Simulation summary

potassium mercury cobalt chloride (KHgCoCl5) (C2/c, monoclinic); r²SCAN+U+rVV10; CBM effective mass: 0.87 m₀
sodium nickel tin oxide (Na3Ni2SnO6) (P-1, triclinic); r²SCAN+U; average Bader charge of Na: 0.86 e; average Bader charge of Ni: 1.34 e; average Bader charge of Sn: 2.47 e; average Bader charge of O: -1.29 e
Y6AsP2Se3 (C2/m, monoclinic); DFT (r2SCAN); Y 4d PDOS per atom integrated over occupied states: 2.0; As 4s PDOS per atom integrated over occupied states: 1.5; mean energy of the filled arsenic 4s states measured from the Fermi level: -11.48 eV; As 4p PDOS per atom integrated over occupied states: 4.0; mean energy of the filled arsenic 4p states measured from the Fermi level: -3.29 eV; P 3p PDOS per atom integrated over occupied states: 4.0
La4PSe3 (I4/mmm); r²SCAN+rVV10; spectral width of the hyperbolic regime: 0.00 eV; ⟨ε_2^inter⟩ (800–2500 nm): 2.1
KNiFe(PO4)2 (P2_1/c, monoclinic); r²SCAN+U; average volume per atom: 12.7 Å³/atom
lithium barium scandium fluoride (LiBaScF6) (P-31c, trigonal); DFT (r2SCAN); CBM effective mass: 48.00 m₀
Nb-W-Mo compound NbWMo3 (C2/m, monoclinic); DFT (r2SCAN); Nb-site V_zz: -1.61 ×10²¹ V/m²; EFG asymmetry (Nb): 0.82; magnitude of the Nb quadrupole coupling constant: 12.4 MHz; highest zero-field quadrupole resonance frequency of the Nb nuclei: 1.96 MHz; W-site V_zz: -1.99 ×10²¹ V/m²; EFG asymmetry (W): 0.29
Ac2AgAu3 (Pmm2); DFT (r2SCAN); reflectance (λ = 450 nm): 54 %; reflectance (λ = 550 nm): 73 %; reflectance (λ = 633 nm): 76 %; reflectance (λ = 650 nm): 76 %
Sc-Ru-Al compound Sc8Ru2Al (Imm2, orthorhombic); DFT (r2SCAN); Sc 3d PDOS per atom integrated over occupied states: 1.8; mean energy of the filled scandium 3d states measured from the Fermi level: -1.46 eV; Ru 4d PDOS per atom integrated over occupied states: 7.5; mean energy of the filled ruthenium 4d states measured from the Fermi level: -2.13 eV; Al 3p PDOS per atom integrated over occupied states: 2.9; mean energy of the filled aluminum 3p states measured from the Fermi level: -2.03 eV
Er-Pd-In compound ErPd2In (Fm-3m, cubic); DFT (r2SCAN); In 5p PDOS per atom integrated over occupied states: 2.3; mean energy of the filled indium 5p states measured from the Fermi level: -2.78 eV
sodium plutonium oxide (NaPuO2) (C2/c, monoclinic); r²SCAN+U; calculated band gap: 1.05 eV
cerium magnesium nitride (CeMgN2) (Pnma, orthorhombic); hybrid DFT (HSE06); calculated direct band gap: 1.55 eV; calculated fundamental gap including spin–orbit effects: 1.47 eV
RbCu2Br3 (Cmcm); r²SCAN+rVV10 shifted to the HSE06 gap; photon energy hν at the 1 per micron onset of direct absorption: 3.61 eV; calculated absorption threshold measured from the band-gap energy: 0.21 eV; photon energy hν at the 10 per micron onset of direct absorption: 4.77 eV; direct absorption coefficient at 589 nm: 0.00 per μm; limiting efficiency of a 0.5-micrometre-thick solar cell based on the direct absorption spectrum: 1.0 %
Mn-Co-Ru compound Mn5Co6Ru (Cmmm, orthorhombic); DFT (r2SCAN); average volume per atom: 11.9 Å³/atom
Rb2Li4Gd4S9 (C2/m); DFT (r2SCAN); centre of gravity of the occupied S 3p states with respect to the top of the valence band: -1.45 eV
W-Ni-Pt compound W2Ni8Pt (C2/m, monoclinic); DFT (r2SCAN); average Bader volume per W atom: 13.2 Å3; average Bader volume per Ni atom: 10.9 Å3; average Bader volume per Pt atom: 16.3 Å3
CsIO3 (Pmn21); DFT (r2SCAN); heat of formation: -1.02 eV per atom; vs experimental value: CsIO3 (phase not stated): formation enthalpy = -526.3 kJ/mol, or -1.091 eV/atom (298 K)
La2Ru2Ge2B (C2/m, monoclinic); DFT (r2SCAN); free-carrier plasma energy without interband screening: 2.63 eV; minimum principal-axis bare plasma energy ħω_p,min: 2.07 eV; energy of the lowest plasmon mode: 14.58 eV; solar absorptivity of the opaque material: 53 %; visible light transmission (VLT) through a 10 nm film: 28 %; spectral width of the hyperbolic regime: 0.00 eV
BaSrH2F6 (C2/c, monoclinic); DFT (r2SCAN); average Bader charge of Ba: 1.73 e; average Bader charge of Sr: 1.75 e; average Bader charge of H: 0.73 e; average Bader charge of F: -0.83 e
CsHBrF (Pm); r²SCAN+rVV10; ΔE_hull: 19 meV atom⁻¹; E_coh per atom: 3.22 eV per atom; D_calc: 3.86 g cm⁻³
Pt(PO4)(OH) (P-1, triclinic); DFT (r2SCAN); DOS effective mass m_d* of the conduction band: 2.7 m₀; conduction band effective density of states N_c at 300 K: 1.1e+20 cm^-3; splitting between the lowest and second-lowest conduction bands: 0.25 eV; hole eff. mass: 2.6 m₀; effective hole mass for density of states calculations: 8.8 m₀; effective valence band density of states (300 K): 6.5e+20 cm^-3
barium strontium magnesium oxide (Ba2SrMgO) (P4/mmm, tetragonal); r²SCAN+rVV10; D(E_F): 0.45 per eV per atom
SnSi2As4 (P-42m); hybrid DFT (HSE06); calculated band gap: 0.31 eV
manganese gold selenide (MnAuSe4) (P2/m, monoclinic); hybrid DFT (HSE06); calculated bandgap E_g for a single spin orientation: 0.86 eV